First-principles data

- Pt₃Si (P2₁/m): r²SCAN 46 component of the elastic stiffness tensor in Voigt notation 3.4 GPa
- Al2AmSe4 (Cccm): r2SCAN+rVV10 V_zz at the Al nucleus -0.87 ×10²¹ V/m², EFG asymmetry parameter η at the Al site 0.29, abs(C_Q) for Al 3.08 MHz, frequency of the uppermost Al NQR line 0.908 MHz
- calcium dihydrogen diphosphate (C2/c): r²SCAN E_g (r2SCAN, no SOC) 6.53 eV
- Fr₂Rb₂CuO₂ (C2/m): r2SCAN+rVV10 Drude plasma frequency 1.49 eV, root mean square (RMS) electron velocity on the Fermi surface 4.05 ×10⁵ m/s, ρλ 92.6 ×10⁻¹⁶ Ω m², minimum plasma energy ħω_p 0.26 eV, largest principal value of ω_p 2.07 eV, ρλ product along the best axis 50.9 ×10⁻¹⁶ Ω m²
- Ca₂AsI (R-3m): r2SCAN+rVV10 bulk modulus B_0 36 GPa
- Ni14IrZn (Amm2): r²SCAN calculated electronic band gap 0.00 eV
- LiMnGe₂O₆ (C2/c): r2SCAN+U shifted to the HSE06 gap energy at which direct absorption first reaches 1 per micrometre 3.61 eV, calculated absorption onset energy minus bandgap 0.30 eV, energy at which direct absorption first reaches 10 per micrometre 4.70 eV, α at 589 nm (direct transitions only) 0.00 per μm, ideal PCE at 0.5 μm absorber thickness (direct transitions only) 0.8 %
- CsZn₂PuBr₈ (R-3): r2SCAN+rVV10 magnetization M 0.42 μB/atom